Calculated properties

formula, space group, system, functional, remark, result
Ge2P2Te, "P-3m1, No. 164", "two-dimensional crystal, 1 ML", LDA, -, density of states within about 0.2 eV of the Fermi energy 0.354 states/eV per atom
MgGeN2 (magnesium germanium nitride), "P3m1, No. 156", "(11-20)-oriented surface, 6.5 Å thick film", PBE, -, E_vac − E_VBM 5.07 eV
BiSbS2I2, "Pmc21, No. 26", "two-dimensional crystal, 2 ML", PBE+D3(BJ), -, cleaving energy 0.60 J/m2
PdSe (palladium(II) selenide), "P42/m, No. 84", -, r2SCAN, doubtful: it includes the strain energy of another functional's geometry, E_f -0.39 eV per atom